Computed values

BaSrMn$_2$O$_6$ (P6$_3$/mmc) (double counting: following, bands: pbesol, kelvin: 600, wavelength: 633) was studied in PBEsol+DMFT at 600 K with no U on the anions, where its energy gap of the paramagnetic state in the DFT+DMFT calculation of optical properties equals 1.3 eV, its reflectance at a wavelength of 633 nm from dynamical mean-field theory equals 26 %, its absorption coefficient at a wavelength of 633 nm from dynamical mean-field theory equals 8.1 per μm, its photon energy at which an insulator's DMFT absorption coefficient reaches 5 μm⁻¹ equals 1.7 eV and its α$_{sol}$ (200 nm film, DMFT) equals 52 %.
Na2Ni3O5 (C2/m) (double counting: following, bands: r2scan, kelvin: 600, wavelength: 633) was studied in r2SCAN+DMFT at 600 K with no U on the anions, where its energy gap of the paramagnetic state in the DFT+DMFT calculation of optical properties equals 0.0 eV, its reflectance at a wavelength of 633 nm from dynamical mean-field theory equals 19 %, its absorption coefficient at a wavelength of 633 nm from dynamical mean-field theory equals 18.7 per μm, its ∫σ$_{DMFT}$(ω)dω/∫σ$_{band}$(ω)dω for ħω below 0.5 eV equals 39 %, its DMFT-calculated solar-weighted absorptance of the optically smooth metal equals 74 % and its T$_{vis}$ of a 10 nm metal film from DMFT equals 68 %.
Bi$_2$FeO$_6$ (P312) (double counting: following, bands: pbesol, kelvin: 600, wavelength: 633) was studied in PBEsol+DMFT at 600 K with no U on the anions, where its energy gap of the paramagnetic state in the DFT+DMFT calculation of optical properties equals 0.0 eV, its reflectance at a wavelength of 633 nm from dynamical mean-field theory equals 23 %, its absorption coefficient at a wavelength of 633 nm from dynamical mean-field theory equals 17.8 per μm, its ∫σ$_{DMFT}$(ω)dω/∫σ$_{band}$(ω)dω for ħω below 0.5 eV equals 53 %, its DMFT-calculated solar-weighted absorptance of the optically smooth metal equals 74 % and its T$_{vis}$ of a 10 nm metal film from DMFT equals 61 %.
Ba2Mn2O5 (Cmcm) (double counting: following, bands: pbesol, kelvin: 600, wavelength: 633) was studied in PBEsol+DMFT at 600 K with no U on the anions (remark: as a metal, which may be false), where its energy gap of the paramagnetic state in the DFT+DMFT calculation of optical properties equals 0.0 eV, its reflectance at a wavelength of 633 nm from dynamical mean-field theory equals 18 %, its absorption coefficient at a wavelength of 633 nm from dynamical mean-field theory equals 11.3 per μm, its ∫σ$_{DMFT}$(ω)dω/∫σ$_{band}$(ω)dω for ħω below 0.5 eV equals 7 %, its DMFT-calculated solar-weighted absorptance of the optically smooth metal equals 80 % and its T$_{vis}$ of a 10 nm metal film from DMFT equals 74 %.